With HSE06, we obtain for CaZn2Al2 (100) (space group I4/mmm) (6.1 Å thick film) a calculated electronic band gap of 0.00 eV.
Calculations on SnPbTi2O6 (space group I4mm) with RPA@r²SCAN yield a mixing enthalpy with respect to P4mm PbTiO3 and P4mm SnTiO3 of -5.530 meV atom⁻¹.
With rVV10, we obtain for CoPd2PtSe6 (space group R-3) an average DOS within approximately ±0.4 eV of the Fermi level of 0.586 states/eV per atom.
With r2SCAN, we obtain for Co5Ni4 (space group I4/mmm) a lattice parameter along the a axis of 7.373 angstrom and a lattice parameter c of 10.55 angstrom.
With HSE12s, we obtain for Ti3W (001) (space group Cmcm) (4.4 Å thick film) a calculated electronic band gap of 0.00 eV.
Calculations on Ba4NaAgLi2Te4F4 (space group I-42m) with mBJ yield a hole effective mass mh* harmonically averaged over directions of 0.923 m0.
With r2SCAN, we obtain for Mn on the Ti site (Mn_{Ti}) (site 1 of 2) in La2Ti2SiO9 (space group C2/m) (substituted fraction x = 1/4) a substitutional energy of 3.71 eV.
Experimentally, LaAlO3 (amorphous) has a band gap of 5.6 eV. With HSE06, we obtain for cubic LaAlO3 (space group Pm-3m) a calculated electronic band gap of 4.89 eV.